ordered In$_{0.2}$Ga$_{0.4}$Al$_{0.4}$N [Cm]; HSE (remark: doubtful: it includes the strain energy of another functional's geometry); energy of mixing from Ga3Al2N5 and In3Al2N5 in the Imm2 structure: 16.44 meV/atom